Ti4VN4 (I4/m) by HSE -> density of states within about 0.4 eV of the Fermi level 0.306 states/eV per atom
NbW4S8Se2 (Cm), neutral tungsten vacancy (V_W) (next to 4 S and 2 Se), 30 atoms per supercell, pure elements as reference by optB88-vdW (remark: doubtful: it includes the strain energy of another functional's geometry) -> defect formation energy 5.33 eV
W3Mo2 (Fmmm), (010) surface, 8.9 Å film by GGA-PBEsol (remark: doubtful) -> density of states within about 0.2 eV of the Fermi level 0.831 states/eV per atom
TiCu2Al (P63/mmc), substitutional platinum on the copper site (Pt_Cu), site fraction 1/16 by r²SCAN -> lattice constant a 4.121 Å, lattice constant c 7.625 Å, mean distance from the doped site to its 11 nearest neighbours 2.642 Å, change in volume per atom 1.156 %